Y2TeS2 (Immm, orthorhombic) was studied in r2SCAN, where its BTE-calculated LTC along the a axis at 300 K using r2SCAN equals 6.08 W/(m K), its lattice contribution to the thermal conductivity along b at 300 K (Boltzmann transport, r2SCAN meta-GGA) equals 5.58 W/(m K), its c-axis lattice thermal conductivity at 300 K from the Boltzmann transport equation with r2SCAN equals 3.55 W/(m K), its phonon mean free path at 50% cumulative lattice thermal conductivity at 300 K (BTE, r2SCAN) equals 23.1 nm, its average LTC at 300 K excluding isotope scattering, from r2SCAN Boltzmann transport calculations equals 5.12 W/(m K) and its proportion of heat-carrying phonon scattering due to four-phonon interactions in an r2SCAN BTE calculation at 300 K equals 22.8 %.
LaThN2 (R-3m, rhombohedral) was studied in r2SCAN, where its net magnetization equals 0.00 μB/atom.
Within phonons alone in r2SCAN, at 300 K, V3B4 (Immm, orthorhombic) is found to have a conduction-electron mean free path at 300 K calculated with r2SCAN plus any correction for spin-orbit interaction of 9.8 nm and a resistivity due to electron-phonon scattering at 300 K of 10.17 μΩ cm.
PbCu2Te2S (Imm2) was studied in r2SCAN, where its formation energy per atom equals -0.20 eV atom⁻¹.
Mg4TeSe3 (R3m) was studied in r2SCAN+rVV10, where its shear modulus μ equals 16 GPa and its elastic modulus equals 43 GPa.
PbHgSe (Cmme, orthorhombic) was studied in LDA, where its shear modulus μ equals 17 GPa and its elastic modulus equals 45 GPa.
α-iron(III) fluoride was studied in r2SCAN+U, where its ρ_calc equals 3.66 g/cm^3 and its decomposition energy (negative if stable) equals -275 meV/atom. In the lab, it shows a density of 3.52 g/cm³ (293 K).
Within r2SCAN+rVV10, the (010) surface of Er2GaSe (Cmcm) is found to have a WF of 3.20 eV.
Within r2SCAN+U, CrTiSbO6 (P-42_1m, tetragonal) is found to have a formation energy per atom of -2.42 eV atom⁻¹.
Within anisotropic Eliashberg theory in r2SCAN, Sc4GeS3 (Cmmm, orthorhombic) (spin-orbit: if heavy) is found to have an anisotropic Eliashberg Tc (r2SCAN, with any spin-orbit correction) of 0.4 K.
Ba2As (R-3m, rhombohedral) was studied in r2SCAN+rVV10, where its shear modulus μ equals 7 GPa and its elastic modulus equals 17 GPa.
La5Si2Te2 (Cmce) was studied in r2SCAN, where its ρ_calc equals 6.12 g/cm^3, its decomposition energy (negative if stable) equals 39 meV/atom, its E_coh equals 4.94 eV atom⁻¹ and its N(EF) equals 0.52 per eV per atom.
Hg2NiTeO6 (R-3) was studied in Boltzmann equation in r2SCAN+U (remark: without scattering by spins), where its κ_lat anisotropy ratio (max/min) at 300 K from BTE calculations using r2SCAN with a Hubbard U correction equals 1.09, its κ_lat along the lowest-conductivity axis (T = 300 K, BTE, r²SCAN+U) equals 2.94 W/(m K) and its r2SCAN+U direction-averaged lattice thermal conductivity κL at 300 K equals 3.13 W/(m K).
Zr4Ir2N (Fd-3m) was studied in r2SCAN, from the Fermi surface, where its ⟨ωp⟩ equals 2.15 eV.
SrMg2P2 (P-3m1, trigonal) was studied in r2SCAN+rVV10, where its ρ_calc equals 2.87 g/cm^3, its decomposition energy (negative if stable) equals -131 meV/atom and its E_coh equals 3.70 eV atom⁻¹.
Within PBEsol, AgMg2InSe4 (Pmn2_1, orthorhombic) (temperature: 300) is found to have a c-axis lattice thermal conductivity at 300 K (BTE, PBEsol) of 1.83 W/(m K).